DFT results

Task: estimate the GGA-PBE result for Au substituting for Pt (site 2 of 4) in Pt4NiSi5 (space group P3m1) (1 in 12).
Answer: density of states within about 0.4 eV of the Fermi level 0.346 states/eV per atom

Task: estimate the optB88-vdW result for Janus PtSSe (space group P3m1) (remark: doubtful).
Answer: density of states within about 0.4 eV of the Fermi level 0.188 states/eV per atom